{"compound": "reaction Ni(CH₂CHCH₂)₂(g) + 6 SiH₂I₂(g) → NiSi₂(s) + 4 SiHI₃(g) + 2 CH₃CHCH₂(g) + 3 H₂(g)", "method": "optB88-vdW//rev-vdW-DF2", "remark": "this method missed its lab check, putting depositions too far uphill", "ΔE_rxn (electronic) [eV]": -2.85, "reaction free energy at 200 °C with each gas at 1 bar [eV]": -3.72, "reaction free energy at 300 °C with each gas at 1 bar [eV]": -3.91, "reaction free energy at 400 °C with each gas at 1 bar [eV]": -4.12}
{"compound": "the aqueous cleavage of the Si-O bond of SiF3-OSi(OH)2F (a cluster model of SiO2) by water", "system": "3 further explicit waters, in pure water, an alternative to the lowest path found, associative path", "method": "ωB97M-V/C-PCM//B3LYP-D4", "remark": "this method missed its lab check", "effective activation Gibbs energy at 25 °C (maximum rise above the lowest preceding minimum, reactants included) [kJ mol⁻¹]": 34.5}
{"compound": "gas-phase dissociative electron attachment e⁻ + MoEtCl → MoCl⁻ + C2H5", "method": "r2SCAN-D4//ωB97X-D3(BJ)", "remark": "not checked against measurements; a ground state's spin is unsure", "0 K thermochemical threshold energy [eV]": 1.20}
{"compound": "SiI₃OC(CH₃)(CHC(CH₃)(O))* → acac* + SiI₃* on the Si-terminated IrSi(011) surface (b < a < c)", "system": "acac: acetylacetonate", "method": "rev-vdW-DF2", "remark": "not checked against measurements; a lower, chelated state may have been missed", "energy change of the surface reaction, each species adsorbed on its own [eV]": -1.00}